DFT results

GGA-PBEsol gives CsAsF6 [R-3m] a Voigt–Reuss–Hill shear modulus of 4.62 GPa, a Young's modulus (Voigt–Reuss–Hill average) of 12.09 GPa, a Poisson's ratio (Voigt–Reuss–Hill average) of 0.310, a longitudinal wave velocity of the polycrystalline aggregate of 2.135 km s⁻¹ and an aggregate shear-wave velocity VS of 1.121 km s⁻¹.